Computed values

DFT-PBEsol run on tetragonal Rb₅RhSO₂ (space group P4/mmm, #123) (remark: without LO-TO splitting) finished: highest phonon wavenumber at q = 0 (without LO–TO splitting) = 692 cm-1